Computed values

| crystal | system | method | highest occupied state of the slab relative to the vacuum level [eV] | conduction band edge position of the slab vs. vacuum [eV] |
|---|---|---|---|---|
| α-quartz SiO2(0001), 9.7 geminal silanols/nm², after 0.7 OH/nm² were exchanged for Cl | 1.44 nm² slab cell | HSE06//r2SCAN+rVV10 | -9.10 | -1.62 |